In₄TeSeS₂ (Pm), 2D sheet, 1 layer; r²SCAN+D3(BJ); enthalpy of formation: -0.6 eV atom⁻¹
BNbO4 (I41/amd); DFT (PBEsol); enthalpy of formation: -2.7 eV atom⁻¹
TaNb₃N₄ (Imm2), Bi-on-Nb substitution (BiNb) (site 2 of 2), 16.7% Bi; r2SCAN meta-GGA (remark: doubtful: the average over energy may be far from the value at the Fermi level itself, and can even change the other way); electronic density of states near the Fermi level (within about 0.4 eV): 0.217 states/eV per atom
TaNbS2F4 (P4/mmm); DFT-LDA; electronic density of states near the Fermi level (within about 0.4 eV): 0.447 states/eV per atom